Simulation summary

Task: estimate the harmonic transition-state theory on optB88-vdW//rev-vdW-DF2 result for cyclo[CH2CH2CH2CHCHCH]* → chd* + H* on Ir(100) (chd: 1,3-cyclohexadiene) (remark: the same calculation in rev-vdW-DF2 missed its lab check on barriers).
Answer: log10 of the forward rate constant in s⁻¹ (200 °C) 9.1, log10 of the forward rate constant in s⁻¹ (300 °C) 9.9, log10 of the forward rate constant in s⁻¹ (400 °C) 10.4 and log10 of the backward rate constant in s⁻¹ (300 °C, per site at unit coverages) 4.5

Task: estimate the harmonic transition-state theory on optB88-vdW//rev-vdW-DF2 result for the reaction SiClF3* → SiF3* + Cl* on Ni/Si-terminated NiSi(010) (axes b < a < c) (remark: the same calculation in rev-vdW-DF2 missed its lab check on barriers).
Answer: log10 of the forward rate constant in s⁻¹ (200 °C) 7.3, log10 of the forward rate constant in s⁻¹ (300 °C) 8.1, log10 of the forward rate constant in s⁻¹ (400 °C) 8.7, log10 of the backward rate constant in s⁻¹ (300 °C, per site at unit coverages) 0.0 and log10 of the reaction probability per collision from the gas (300 °C) -4.9

Q: What does harmonic transition-state theory on rev-vdW-DF2 give for the surface step CHOH* → CH* + OH* on molybdenum/silicon-terminated tetragonal MoSi2(110) (remark: this method missed its lab check on barriers)?
A: The log10 of the forward rate constant in s⁻¹ (200 °C) is 12.4, the log10 of the forward rate constant in s⁻¹ (300 °C) is 12.5, the log10 of the forward rate constant in s⁻¹ (400 °C) is 12.6 and the log10 of the backward rate constant in s⁻¹ (300 °C, per site at unit coverages) is -5.2.

Q: What does harmonic transition-state theory on RPBE//rev-vdW-DF2 give for the reaction Rh(acac)(cod)* → Rh(cod)* + acac* on Rh(100) (acac: acetylacetonate, cod: 1,5-cyclooctadiene)?
A: The log10 of the forward rate constant in s⁻¹ (200 °C) is 13.0, the log10 of the forward rate constant in s⁻¹ (300 °C) is 13.1, the log10 of the forward rate constant in s⁻¹ (400 °C) is 13.1, the log10 of the backward rate constant in s⁻¹ (300 °C, per site at unit coverages) is 4.8 and the log10 of the reaction probability per collision from the gas (300 °C) is -6.4.

Task: estimate the harmonic transition-state theory on RPBE//rev-vdW-DF2 result for the reaction C2* → 2 C* on Al/Ru-terminated RuAl(110).
Answer: log10 of the forward rate constant in s⁻¹ (200 °C) -0.7, log10 of the forward rate constant in s⁻¹ (300 °C) 1.7, log10 of the forward rate constant in s⁻¹ (400 °C) 3.4 and log10 of the backward rate constant in s⁻¹ (300 °C, per site at unit coverages) -6.6

Task: estimate the harmonic transition-state theory on r²SCAN+rVV10//rev-vdW-DF2 result for Si2H6* + I* → SiH3SiH2* + HI* on Si-terminated NbSi2(10-12) with an I precoverage of 5.2 per nm² (simulation cell of 1.53 nm² in the surface plane) (remark: the same calculation in rev-vdW-DF2 missed its lab check on clean surfaces' barriers; the surface itself rearranges; an adsorbed state may be short-lived; the barrier may be too high, as the path starts above the reactants' lowest state; the layer rearranges into a higher form than its reference, and a lower one may exist).
Answer: log10 of the forward rate constant in s⁻¹ (200 °C, per site at unit coverages) -24.2, log10 of the forward rate constant in s⁻¹ (300 °C, per site at unit coverages) -17.9 and log10 of the forward rate constant in s⁻¹ (400 °C, per site at unit coverages) -13.4

Q: What does harmonic transition-state theory on rev-vdW-DF2 give for the decomposition of MoOCl4* to MoOCl3* + Cl* over silicon-terminated Mo3Si(110) with preadsorbed molybdenum (17.7 atoms/nm²) (simulation cell of 1.35 nm² in the surface plane) (remark: this method missed its lab check on clean surfaces' barriers; an adsorbed state may be short-lived; it may split as it lands; may be too fast, as any rise to the separated fragments isn't counted)?
A: The log10 of the forward rate constant in s⁻¹ (200 °C) is 9.9, the log10 of the forward rate constant in s⁻¹ (300 °C) is 10.3 and the log10 of the forward rate constant in s⁻¹ (400 °C) is 10.7.

Q: What does harmonic transition-state theory on r²SCAN+rVV10//rev-vdW-DF2 give for the reaction Ni(tmeda)Cl2* → Ni(tmeda)Cl* + Cl* on Al/Ni-terminated NiAl(110) precovered with 7.3 CH3 per nm² (1.64 nm² cell, tmeda: tetramethylethylenediamine) (remark: the same calculation in rev-vdW-DF2 missed its lab check on clean surfaces' barriers; only an estimate, as no saddle converged; may be too fast, as any rise to the separated fragments isn't counted; may be bound too weakly, as this method favours another spin)?
A: The log10 of the forward rate constant in s⁻¹ (200 °C) is 5.1, the log10 of the forward rate constant in s⁻¹ (300 °C) is 6.4 and the log10 of the forward rate constant in s⁻¹ (400 °C) is 7.4.

Task: estimate the harmonic transition-state theory on r²SCAN+rVV10//rev-vdW-DF2 result for the reaction Ru(PhEt)(chd)* → Ru(cyclo[C(CH2CH2)CHCHCHCHCH])(chd)* + H* on Ru(10-15) precovered with 5.9 O per nm² (1.69 nm² cell, PhEt: ethylbenzene, chd: 1,3-cyclohexadiene) (remark: the same calculation in rev-vdW-DF2 missed its lab check on clean surfaces' barriers; a bond is so stretched that an adsorbate may be little more than its pieces; the layer rearranges into a higher form than its reference, and a lower one may exist; the search may have missed a lower arrangement of the layer; may be too fast, as any rise to the separated fragments isn't counted).
Answer: log10 of the forward rate constant in s⁻¹ (200 °C) 6.8, log10 of the forward rate constant in s⁻¹ (300 °C) 7.8 and log10 of the forward rate constant in s⁻¹ (400 °C) 8.5

Task: estimate the harmonic transition-state theory on rev-vdW-DF2 result for the decomposition of Al(C2H5)3* to Al(C2H5)2* + C2H5* on hfac-covered Al-terminated θ-CuAl2(001) at 1.1 hfac/nm² (1.83 nm² cell, hfac: hexafluoroacetylacetonate) (remark: this method missed its lab check on clean surfaces' barriers; the surface itself rearranges; may be too fast, as any rise to the separated fragments isn't counted).
Answer: log10 of the forward rate constant in s⁻¹ (200 °C) 9.6, log10 of the forward rate constant in s⁻¹ (300 °C) 10.0, log10 of the forward rate constant in s⁻¹ (400 °C) 10.3 and log10 of the reaction probability per collision from the gas (300 °C, if the layer doesn't block it) 0.0

Task: estimate the harmonic transition-state theory on rev-vdW-DF2 result for the reaction AlH3(N(CH3)3)* → AlH3* + N(CH3)3* on Al/Ir-terminated IrAl(110) precovered with 6.8 Cl per nm² (simulation cell of 1.02 nm² in the surface plane) (remark: this method missed its lab check on clean surfaces' barriers; it may split as it lands; may be too fast, as any rise to the separated fragments isn't counted).
Answer: log10 of the forward rate constant in s⁻¹ (200 °C) 5.6, log10 of the forward rate constant in s⁻¹ (300 °C) 7.1 and log10 of the forward rate constant in s⁻¹ (400 °C) 8.2

Task: estimate the harmonic transition-state theory on rev-vdW-DF2 result for the reaction MoH2(cyclo[CCHCHCHCH])(Cp)* → MoH2(Cp)* + cyclo[CCHCHCHCH]* on Mo(110) (remark: this method missed its lab check on barriers; an adsorbate's ring lies on the surface, and has nearly left its metal).
Answer: log10 of the forward rate constant in s⁻¹ (200 °C) 5.1, log10 of the forward rate constant in s⁻¹ (300 °C) 6.5 and log10 of the forward rate constant in s⁻¹ (400 °C) 7.4

Q: What does harmonic transition-state theory on optB88-vdW//rev-vdW-DF2 give for the elementary step SiH3N(CH3)2(ads) → SiH2N(CH3)2(ads) + H(ads) on PF3-precovered (2.9 nm⁻²) δ-Ni2Si(100) with Ni termination, indexed in the b < a < c setting (simulation cell of 1.05 nm² in the surface plane) (remark: the same calculation in rev-vdW-DF2 missed its lab check on clean surfaces' barriers; the layer rearranges into a higher form than its reference, and a lower one may exist; an adsorbed state may be short-lived; it may split as it lands; may be too fast, as any rise to the separated fragments isn't counted)?
A: The log10 of the forward rate constant in s⁻¹ (200 °C) is 12.9, the log10 of the forward rate constant in s⁻¹ (300 °C) is 13.0 and the log10 of the forward rate constant in s⁻¹ (400 °C) is 13.1.

Q: What does harmonic transition-state theory on r²SCAN+rVV10//rev-vdW-DF2 give for the reaction PtCl2(CO)2* → PtCl2(CO)* + CO* on Si-terminated PtSi(011) (axes b < a < c) precovered with 17.7 Pt per nm² (simulation cell of 1.58 nm² in the surface plane) (remark: the same calculation in rev-vdW-DF2 missed its lab check on clean surfaces' barriers; the surface itself rearranges; an adsorbed state may be short-lived; may be too fast, as any rise to the separated fragments isn't counted)?
A: The log10 of the forward rate constant in s⁻¹ (200 °C) is 12.7, the log10 of the forward rate constant in s⁻¹ (300 °C) is 12.8 and the log10 of the forward rate constant in s⁻¹ (400 °C) is 12.8.

Task: estimate the harmonic transition-state theory on optB88-vdW//rev-vdW-DF2 result for the reaction Sc(Me-amd)3* → Sc(Me-amd)2* + Me-amd* on Al/Sc-terminated Al3Sc(111) precovered with 2.5 CH3CH(CH2)CH3 per nm² (2.03 nm² cell, Me-amd: N,N'-dimethylacetamidinate) (remark: the same calculation in rev-vdW-DF2 missed its lab check on clean surfaces' barriers; may be too fast, as any rise to the separated fragments isn't counted).
Answer: log10 of the forward rate constant in s⁻¹ (200 °C) 1.5, log10 of the forward rate constant in s⁻¹ (300 °C) 3.5, log10 of the forward rate constant in s⁻¹ (400 °C) 5.0 and log10 of the reaction probability per collision from the gas (300 °C, if the layer doesn't block it) -1.7

Task: estimate the harmonic transition-state theory on r²SCAN+rVV10//rev-vdW-DF2 result for the reaction TaCp2(NH)* + H* → TaCp(NH)* + CpH* on N-terminated ε-TaN(10-11) (remark: the same calculation in rev-vdW-DF2 missed its lab check on barriers; the barrier may be far too high, as the path may not begin at the reactant's lowest pose; the path's real top is probably higher; only an estimate, as no saddle converged).
Answer: log10 of the forward rate constant in s⁻¹ (200 °C, per site at unit coverages) -9.9, log10 of the forward rate constant in s⁻¹ (300 °C, per site at unit coverages) -5.3, log10 of the forward rate constant in s⁻¹ (400 °C, per site at unit coverages) -2.0 and log10 of the backward rate constant in s⁻¹ (300 °C, per site at unit coverages) -6.0

Task: estimate the harmonic transition-state theory on optB88-vdW//rev-vdW-DF2 result for TiO* -> Ti* + O* on TiN(100) terminated by both N and Ti (remark: the same calculation in rev-vdW-DF2 missed its lab check on barriers).
Answer: log10 of the forward rate constant in s⁻¹ (200 °C) -11.4, log10 of the forward rate constant in s⁻¹ (300 °C) -7.1, log10 of the forward rate constant in s⁻¹ (400 °C) -4.1 and log10 of the backward rate constant in s⁻¹ (300 °C, per site at unit coverages) 11.3

Q: What does harmonic transition-state theory on rev-vdW-DF2 give for CHCCHCH2CHC* dissociation into CCHCH2CHC* and CH* on Pt(111) (remark: this method missed its lab check on barriers; the saddle has no imaginary mode on a rigid slab)?
A: The log10 of the forward rate constant in s⁻¹ (200 °C) is 3.6, the log10 of the forward rate constant in s⁻¹ (300 °C) is 5.3, the log10 of the forward rate constant in s⁻¹ (400 °C) is 6.5 and the log10 of the backward rate constant in s⁻¹ (300 °C, per site at unit coverages) is -2.0.

Task: estimate the harmonic transition-state theory on rev-vdW-DF2 result for the reaction CF3C(O)CC(CF3)O* → CF2C(O)CC(CF3)O* + F* on Al/Cu-terminated η2-CuAl(001) (axes b < c < a) (remark: this method missed its lab check on barriers).
Answer: log10 of the forward rate constant in s⁻¹ (200 °C) 10.7, log10 of the forward rate constant in s⁻¹ (300 °C) 11.0, log10 of the forward rate constant in s⁻¹ (400 °C) 11.3 and log10 of the backward rate constant in s⁻¹ (300 °C, per site at unit coverages) -6.4

Task: estimate the harmonic transition-state theory on optB88-vdW//rev-vdW-DF2 result for the surface dissociation step SiFI* + * → SiF* + I* on Co/Si-terminated CoSi2(110) (remark: the same calculation in rev-vdW-DF2 missed its lab check on barriers).
Answer: log10 of the forward rate constant in s⁻¹ (200 °C) 9.5, log10 of the forward rate constant in s⁻¹ (300 °C) 10.0, log10 of the forward rate constant in s⁻¹ (400 °C) 10.4 and log10 of the backward rate constant in s⁻¹ (300 °C, per site at unit coverages) 6.0

Q: What does harmonic transition-state theory on r²SCAN+rVV10//rev-vdW-DF2 give for the reaction Ni(dmap)2* → Ni(dmap)* + dmap* on Al-terminated Ni2Al3(10-11) (dmap: 1-dimethylamino-2-propoxide) (remark: the same calculation in rev-vdW-DF2 missed its lab check on barriers)?
A: The log10 of the forward rate constant in s⁻¹ (200 °C) is 8.2, the log10 of the forward rate constant in s⁻¹ (300 °C) is 9.1, the log10 of the forward rate constant in s⁻¹ (400 °C) is 9.7, the log10 of the backward rate constant in s⁻¹ (300 °C, per site at unit coverages) is 1.1 and the log10 of the reaction probability per collision from the gas (300 °C) is 0.0.

Task: estimate the harmonic transition-state theory on RPBE//rev-vdW-DF2 result for the reaction HfH(cyclo[CCHCHCHCH])Cl* → Hf(cyclo[CCHCHCHCH])Cl* + H* on Hf/N-terminated HfN(100).
Answer: log10 of the forward rate constant in s⁻¹ (200 °C) 2.1, log10 of the forward rate constant in s⁻¹ (300 °C) 4.1, log10 of the forward rate constant in s⁻¹ (400 °C) 5.5 and log10 of the backward rate constant in s⁻¹ (300 °C, per site at unit coverages) 8.7

Q: What does harmonic transition-state theory on rev-vdW-DF2 give for the fragmentation of adsorbed CH3OH into CH3 and OH adspecies on Si-terminated Mo5Si3(110) (remark: this method missed its lab check on barriers; a structure isn't fully relaxed)?
A: The log10 of the forward rate constant in s⁻¹ (200 °C) is 5.0, the log10 of the forward rate constant in s⁻¹ (300 °C) is 6.6, the log10 of the forward rate constant in s⁻¹ (400 °C) is 7.7, the log10 of the backward rate constant in s⁻¹ (300 °C, per site at unit coverages) is -6.3 and the log10 of the reaction probability per collision from the gas (300 °C) is -5.1.

Q: What does harmonic transition-state theory on optB88-vdW//rev-vdW-DF2 give for Al(CH3O)Cl* splitting into AlCl* and CH3O* on the (110) facet of D0₂₃-ZrAl3, Al-terminated (remark: the same calculation in rev-vdW-DF2 missed its lab check on barriers)?
A: The log10 of the forward rate constant in s⁻¹ (200 °C) is 4.8, the log10 of the forward rate constant in s⁻¹ (300 °C) is 6.1, the log10 of the forward rate constant in s⁻¹ (400 °C) is 7.0 and the log10 of the backward rate constant in s⁻¹ (300 °C, per site at unit coverages) is 9.3.